Relaxed structures from a DFT study of a free-standing 0.68 nm thick (111) film of Pt (Fm-3m); 3 atomic layers, with 7.5 N atoms/nm² adsorbed in an ordered layer on the top face

They can include metastable forms, forms that only their symmetry keeps from distorting, and reference structures, such as a clean host or a free molecule. Many lattices were held, and may come from another functional.

A film (1 N and 6 Pt atoms), relaxed in PBEsol:
7
Lattice="4.1548 2.3988 0 -1.3849 2.3988 0 0 0 19.5" pbc="T T F"
Pt 0.057 1.638 7.439
Pt 2.805 1.625 7.412
Pt 2.774 3.206 9.662
Pt 1.394 0.81 9.783
Pt 4.123 2.386 11.993
Pt 1.309 2.361 12.111
N 2.801 1.623 13.167

A film (1 N and 6 Pt atoms), relaxed in PBEsol:
7
Lattice="4.1548 2.3988 0 -1.3849 2.3988 0 0 0 19.5" pbc="T T F"
Pt -0.405 1.447 7.425
Pt 2.411 1.473 7.458
Pt 1.125 0.73 9.629
Pt 2.469 3.105 9.866
Pt 0.153 0.169 11.942
Pt 1.696 2.659 12.541
N 1.354 0.863 13.243
